Computed values

- Al2In2CaBaTe8 (P422), (001)-plane biaxial strain: -3%, cell clamped out of plane: r²SCAN lowest optical phonon at the zone centre (negative if imaginary) 41.57 cm⁻¹, mean electronic relative permittivity 7.789, long-wavelength refractive index (mean over directions) 2.791
- wurtzite CdSe (P63mc), (10-10)-plane biaxial strain: +2%, cell clamped out of plane: GGA-PBEsol lowest optical phonon at the zone centre (negative if imaginary) 36.76 cm⁻¹
- ZrHfY4N6 (C2/m), under biaxial strain of -1.2% in the (001) plane: GGA-PBEsol lowest optical phonon at the zone centre (negative if imaginary) 131.1 cm⁻¹
- PbHgCu2SSe3 (Cm): GGA-PBEsol lowest optical phonon at the zone centre (negative if imaginary) 40.47 cm⁻¹